First-principles data

## ZrO2 (amorphous) contacted on both sides by TiN(001), model's only Ti atom bonded to five N in the electrode in a stack
PBEsol on r²SCAN geometries results
remark: atoms' shifts narrowly missed their lab check; one small model of the interface; the stack has a lower, rebuilt form
initial-state Ti 2p CLS vs. the electrode-interior average: -0.21 eV